Calculated properties

Task: estimate the optB88-vdW result for Al2CuPt (Imm2, No. 44).
Answer: near-Fermi-level density of states (DOS, window half-width ≈ 0.2 eV) 0.340 states/eV per atom and average Fermi velocity 7.749 10⁵ m/s

Q: What does PBEsol give for AlRu9 (P-6m2, No. 187) (biaxially strained by -1.5% in the (11-20) plane, cell otherwise fixed)?
A: The near-Fermi-level density of states (DOS, window half-width ≈ 0.2 eV) is 0.740 states/eV per atom, the total energy per atom referenced to zero strain is 15.48 meV atom⁻¹ and the mean biaxial stress (tension positive) is -12.56 GPa.

Task: estimate the mBEEF result for Co3MoSi5 (P3m1, No. 156) (in the unit cell of MoPt3Si5) (remark: doubtful: a control may not isolate what it is meant to, or may not be quite as described).
Answer: near-Fermi-level density of states (DOS, window half-width ≈ 0.2 eV) 0.388 states/eV per atom

Task: estimate the WC result for Ti2ZnGa (P4/mmm) (+3.6% biaxial strain in the (001) plane).
Answer: near-Fermi-level density of states (DOS, window half-width ≈ 0.2 eV) 0.873 states/eV per atom and average Fermi velocity 2.384 10⁵ m/s

Q: What does r2SCAN give for Al3Ce2Pt4Zn (P-4m2, No. 115) (in the unit cell of Ce2Pt4ZnSn3)?
A: The near-Fermi-level density of states (DOS, window half-width ≈ 0.2 eV) is 1.891 states/eV per atom, the spin polarisation near the Fermi level is 61.67 % and the max. atomic spin moment ms is 0.849 μ_B.

Task: estimate the optB88-vdW result for CoIr5Ta2 (Amm2, No. 38).
Answer: near-Fermi-level density of states (DOS, window half-width ≈ 0.2 eV) 0.481 states/eV per atom

Q: What does LDA give for Mg2MnSc2 (I4/mmm, No. 139)?
A: The near-Fermi-level density of states (DOS, window half-width ≈ 0.2 eV) is 0.823 states/eV per atom, the spin polarisation near the Fermi level is -39.15 % and the max. atomic spin moment ms is 0.875 μ_B.

Task: estimate the r2SCAN result for Cd3Se2Sn2Te3 (Imm2, No. 44) (in the unit cell of Sn2Ge3Se2Te3).
Answer: near-Fermi-level density of states (DOS, window half-width ≈ 0.2 eV) 0.160 states/eV per atom

Q: What does PBEsol give for CoPdPt (Imm2, No. 44) (in the unit cell of CoPdNi)?
A: The near-Fermi-level density of states (DOS, window half-width ≈ 0.2 eV) is 0.922 states/eV per atom, the average Fermi velocity is 3.760 10⁵ m/s, the spin polarisation near the Fermi level is -33.25 % and the max. atomic spin moment ms is 1.797 μ_B.

Q: What does MGGAC give for NbNi4Pd2Zn (P-4m2, No. 115)?
A: The near-Fermi-level density of states (DOS, window half-width ≈ 0.2 eV) is 0.691 states/eV per atom.

Task: estimate the r2SCAN+rVV10 result for NiScTi (P-62m, No. 189).
Answer: near-Fermi-level density of states (DOS, window half-width ≈ 0.2 eV) 0.613 states/eV per atom

Task: estimate the PBEsol result for Ca5Pt4 (C2/m, No. 12) (+2.25% (001) biaxial strain) (remark: doubtful: the k-mesh, or the interpolation on it, may be too coarse).
Answer: near-Fermi-level density of states (DOS, window half-width ≈ 0.2 eV) 0.317 states/eV per atom

Q: What does LDA (VWN) give for BaAuP (P-6m2) (+1.5% uniaxial strain along [0001])?
A: The near-Fermi-level density of states (DOS, window half-width ≈ 0.2 eV) is 0.178 states/eV per atom.

Q: What does HSE06 give for ordered Au2Te0.5Se2.5 (I4/m, No. 87)?
A: The near-Fermi-level density of states (DOS, window half-width ≈ 0.2 eV) is 0.350 states/eV per atom.

Task: estimate the BLYP result for rock-salt TaC (Fm-3m).
Answer: near-Fermi-level density of states (DOS, window half-width ≈ 0.2 eV) 0.334 states/eV per atom and average Fermi velocity 9.118 10⁵ m/s

Q: What does HSE12 give for Ga3Nb4 (P6/mmm, No. 191)?
A: The near-Fermi-level density of states (DOS, window half-width ≈ 0.2 eV) is 0.402 states/eV per atom.

Task: estimate the HSE12s result for Ni4Ti3 (I4/mmm, No. 139).
Answer: near-Fermi-level density of states (DOS, window half-width ≈ 0.2 eV) 0.660 states/eV per atom

Q: What does optB88-vdW give for Mn4Ta5W (P4/mmm, No. 123) (under an applied pressure of 6 GPa)?
A: The near-Fermi-level density of states (DOS, window half-width ≈ 0.2 eV) is 0.525 states/eV per atom.

Task: estimate the PBEsol result for Hf5Se3Zr (R3, No. 146) (in the unit cell of Hf5ZrS3).
Answer: near-Fermi-level density of states (DOS, window half-width ≈ 0.2 eV) 0.277 states/eV per atom, VRH shear modulus G 51.54 GPa, E_Hill 140.5 GPa, elastic stiffness constant C11 216.7 GPa, elastic stiffness constant C12 122.1 GPa and elastic stiffness constant C13 154.5 GPa

Q: What does HSE06 give for CSiSn6 (P3m1, No. 156)?
A: The near-Fermi-level density of states (DOS, window half-width ≈ 0.2 eV) is 0.167 states/eV per atom.

Q: What does r2SCAN+D4 give for AsGa4NP2 (Pmm2, No. 25)?
A: The near-Fermi-level density of states (DOS, window half-width ≈ 0.2 eV) is 0.014 states/eV per atom.

Task: estimate the GAM result for Co3NbSi2 (P4/mmm, No. 123) (in the unit cell of NbCo3Ge2).
Answer: near-Fermi-level density of states (DOS, window half-width ≈ 0.2 eV) 0.575 states/eV per atom, spin polarisation near the Fermi level 27.10 % and max. atomic spin moment ms 0.594 μ_B

Q: What does PBEsol give for Ba2CoKN (P4/mmm, No. 123)?
A: The near-Fermi-level density of states (DOS, window half-width ≈ 0.2 eV) is 0.722 states/eV per atom, the elastic stiffness constant C11 is 58.89 GPa, the elastic stiffness constant C12 is 8.28 GPa, the elastic stiffness constant C13 is 17.70 GPa, the elastic stiffness constant C33 is 169.5 GPa and the elastic stiffness constant C44 is 17.65 GPa.

Q: What does PBEsol give for PdS2 (Pnnm)?
A: The near-Fermi-level density of states (DOS, window half-width ≈ 0.2 eV) is 0.527 states/eV per atom.